DFT results

Formula & Space group & Method & Remark & top zone-centre optical mode [cm-1] \\
\hline
WHfK2O6 & Fm-3m & r2SCAN & without LO-TO splitting & 926 \\
Cu3Ba2S5 & Cmmm & r2SCAN & without LO-TO splitting & 351 \\